DFT results

MACE-MPA-0+D3(BJ) (machine-learned potential) gives Br2Sr2Te in R-3m, rhombohedral (+2.25% uniaxial strain along [0001], other dimensions held) a wavenumber of the lowest-lying optical phonon at the Brillouin zone centre (negative if imaginary) of 51.79 cm-1.
MACE-MPA-0 (machine-learned potential) gives W6IrNi in Pm-3 a wavenumber of the lowest-lying optical phonon at the Brillouin zone centre (negative if imaginary) of 29.58 cm-1.
HSE06 hybrid DFT predicts that Gd3AlC in Pm-3m has a wavenumber of the lowest-lying optical phonon at the Brillouin zone centre (negative if imaginary) of 71.40 cm-1.
MACE-MPA-0 (machine-learned potential) gives AlGa2N2Sb in P3m1, trigonal a wavenumber of the lowest-lying optical phonon at the Brillouin zone centre (negative if imaginary) of 40.87 cm-1.
PET-OMAD-S (machine-learned potential) gives Ba2In2O5 in C2/m, monoclinic a wavenumber of the lowest-lying optical phonon at the Brillouin zone centre (negative if imaginary) of 81.81 cm-1, a lattice thermal conductivity at room temperature, averaged over x, y and z of 2.286 W/m·K and an average lattice thermal conductivity of the isotopically pure crystal at room temperature of 2.288 W/m·K.
PET-OMat-S (machine-learned potential) gives Pd2PtSc in P4/mmm, tetragonal (at 10 GPa) a wavenumber of the lowest-lying optical phonon at the Brillouin zone centre (negative if imaginary) of 136.7 cm-1.
r2SCAN meta-GGA predicts that CoMo in Pmma, orthorhombic has a wavenumber of the lowest-lying optical phonon at the Brillouin zone centre (negative if imaginary) of 86.53 cm-1.
HSE06 hybrid DFT predicts that AgBiPb in P63mc, hexagonal (on the lattice of CdAgBi) has a wavenumber of the lowest-lying optical phonon at the Brillouin zone centre (negative if imaginary) of 45.83 cm-1.
MACE-MPA-0 (machine-learned potential) predicts that CuHfRuSi2 in I-4m2, tetragonal (+1.5% biaxial strain in the (001) plane) has a wavenumber of the lowest-lying optical phonon at the Brillouin zone centre (negative if imaginary) of 82.23 cm-1.
r2SCAN meta-GGA gives CsKO4Os in I-4, tetragonal a wavenumber of the lowest-lying optical phonon at the Brillouin zone centre (negative if imaginary) of 60.91 cm-1, a one-third of the trace of the high-frequency dielectric tensor of 2.377 and an orientationally averaged refractive index in the long-wavelength limit of 1.542.
GGA-PBEsol gives Cr2MnMo3V6 in Cmmm, orthorhombic (+2.4% uniaxial strain along [010], other dimensions held) a wavenumber of the lowest-lying optical phonon at the Brillouin zone centre (negative if imaginary) of 147.7 cm-1.
GGA-PBEsol predicts that Al5As6In2Sb in R3m, rhombohedral (-1.5% biaxial strain in the (0001) plane) has a wavenumber of the lowest-lying optical phonon at the Brillouin zone centre (negative if imaginary) of 24.17 cm-1.
EAM (force field) predicts that CoMoCu in P4/nmm has a wavenumber of the lowest-lying optical phonon at the Brillouin zone centre (negative if imaginary) of 111.6 cm-1.
GGA-PBEsol predicts that As2CaNiTi in I-4m2, tetragonal has a wavenumber of the lowest-lying optical phonon at the Brillouin zone centre (negative if imaginary) of 101.5 cm-1.
vdW-DF2 gives Ca2In2S5 in P-3m1 (+1.6% biaxial strain in the (0001) plane, other dimensions held) a wavenumber of the lowest-lying optical phonon at the Brillouin zone centre (negative if imaginary) of 32.46 cm-1.
MACE-MPA-0 (machine-learned potential) predicts that RuCo2Ni2 in R-3m (+1.6% biaxial strain in the (0001) plane, other dimensions held) has a wavenumber of the lowest-lying optical phonon at the Brillouin zone centre (negative if imaginary) of 77.04 cm-1.
PET-OMat-S+D3(BJ) (machine-learned potential) gives MgO2Sn in I4mm, tetragonal (+0.5% biaxial strain in the (100) plane) a wavenumber of the lowest-lying optical phonon at the Brillouin zone centre (negative if imaginary) of 203.4 cm-1.
PET-MAD-S 1.6 (machine-learned potential) predicts that PtS in P42/mmc (-1.5% biaxial strain in the (100) plane) has a wavenumber of the lowest-lying optical phonon at the Brillouin zone centre (negative if imaginary) of 103.8 cm-1.
PET-MAD-S 1.6 (machine-learned potential) predicts that Al2As5In5Sb2 in R3m, rhombohedral has a wavenumber of the lowest-lying optical phonon at the Brillouin zone centre (negative if imaginary) of 24.02 cm-1, a lattice thermal conductivity at room temperature, averaged over x, y and z of 10.41 W/m·K, a basal-plane (⊥ c) lattice thermal conductivity at room temperature of 12.02 W/m·K, a κph ∥ c at room temperature of 7.172 W/m·K and an average lattice thermal conductivity of the isotopically pure crystal at room temperature of 10.43 W/m·K.
HSE06 hybrid DFT gives AsSc2 in P4/nmm, tetragonal a wavenumber of the lowest-lying optical phonon at the Brillouin zone centre (negative if imaginary) of 124.7 cm-1.
GGA-PBEsol predicts that Ge2Mo2TaTi in P4mm, tetragonal has a wavenumber of the lowest-lying optical phonon at the Brillouin zone centre (negative if imaginary) of 95.18 cm-1.
GGA-PBEsol predicts that CoSe2V6 in P-62m, hexagonal has a wavenumber of the lowest-lying optical phonon at the Brillouin zone centre (negative if imaginary) of -72.40 cm-1.
r2SCAN meta-GGA predicts that La4Sc in R-3m, rhombohedral has a wavenumber of the lowest-lying optical phonon at the Brillouin zone centre (negative if imaginary) of 27.00 cm-1.
GGA-PBEsol predicts that Ir3PtAl4 in Pmmm has a wavenumber of the lowest-lying optical phonon at the Brillouin zone centre (negative if imaginary) of 86.46 cm-1.